DFT results

crystal & symmetry & system & functional & remark & result & experiment \\
\hline
monoclinic Hf$_3$TiSSe$_7$ & Cm & 2D sheet, 2 monolayers & PBE & - & calculated band gap 0.31 eV & - \\
Al$_2$In$_3$GaSe$_6$ & - & 2D sheet & r2SCAN & - & energy of mixing from In5GaSe6 and Al5GaSe6 as such sheets -7.733 meV/atom & - \\
trigonal hafnium ditelluride (HfTe$_2$) & P$\bar{3}$m1 & 2D sheet, 3 monolayers & r2SCAN & - & density of states within about 0.2 eV of the Fermi level 0.213 states/eV per atom & - \\
monoclinic ZrSnS$_4$ & P2/m & Se$_{\mathrm{S}}$ center (next to 1 Sn and 2 Zr), 1 of 16 replaced & HSEsol & - & calculated widest gap near the Fermi level 0.539 eV; calculated gap between filled and empty levels 0.539 eV & - \\
tetragonal YSiGeTaO$_8$ & I$\bar{4}$ & - & vdW-DF-C09 & - & hole mass (harmonic mean over directions) 1.553 m_e & - \\
rock salt tin monophosphide & Fm$\bar{3}$m & neutral O$_{\mathrm{i}}$ center, 32-site supercell, all Δμ = 0 relative to the elemental phases & PBEsol & doubtful & defect formation energy -1.25 eV & - \\
ZnCd2Te3 & Cm & - & PBEsol & - & lattice constant a 7.785 Å; lattice constant b 13.46 Å; lattice constant c 4.475 Å; density 5.824 g/cm³; mean distance to the nearest neighbour 2.691 Å; mean distance from Zn to its 4 nearest neighbours 2.644 Å & - \\
rhombohedral cesium oxide (Cs$_2$O) & R$\bar{3}$m & (11$\bar{2}$0)-oriented surface, 8.5 Å thick & r2SCAN & - & electron affinity 1.05 eV & Cs2O (R-3m): electron affinity 0.6 eV (approximate) \\
hexagonal CuAl$_2$SiN$_4$ & P$\bar{6}$m2 & (11$\bar{2}$0)-oriented surface, 4.7 Å thick & PBEsol & - & work function 4.91 eV & - \\
tetragonal VAl & P4/mmm & Ga$_{\mathrm{Al}}$ center, 6.25% Ga doping & PBE & - & density of states within about 0.4 eV of the Fermi level 0.772 states/eV per atom & - \\
trigonal ordered WSe$_{1.25}$Te$_{0.75}$ & P3m1 & - & MACE-MPA-0+D3(BJ) (machine-learned potential) & - & elastic constant C44 14.54 GPa & - \\
monoclinic ordered Sn$_{0.5}$Ge$_{0.5}$Te & Pm & - & PBE & - & lattice constant a 4.520 Å; lattice constant b 4.367 Å; lattice constant c 6.307 Å; density 5.960 g/cm³; mean distance to the nearest neighbour 2.907 Å; mean distance from Te to its 6 nearest neighbours 3.158 Å & - \\
ferroelectric lithium niobate & R3c & neutral V$_{\mathrm{Li}}$ center, 40-site supercell, all Δμ = 0 relative to the elemental phases & PBE & doubtful: it includes the strain energy of another functional's geometry & defect formation energy 5.14 eV & - \\
In3GaO6 & R3 & neutral O vacancy (site 2 of 2), 40-atom cell, from the pure elements & LDA & doubtful: it includes the strain energy of another functional's geometry & defect formation energy 4.41 eV & - \\
tetragonal MnZnS$_2$ & P4/mmm & Cu$_{\mathrm{Mn}}$ center, 1 of 8 replaced & LDA & - & substitution energy -0.01 eV & - \\
anti-NiAs-type rhodium monoboride & - & neutral V$_{\mathrm{B}}$ center, 32-atom supercell & PBEsol & - & density of states within about 0.4 eV of the Fermi level 0.209 states/eV per atom & - \\